Computed values

| Compound | Space group | Method | Lowest zone-center optical phonon frequency (negative if imaginary) [cm⁻¹] |
|---|---|---|---|
| PrScAgZn | P4mm | SevenNet-0 (machine-learned potential) | 62.34 |
| In2CS | R3m | MACE-MPA-0 (machine-learned potential) | 49.56 |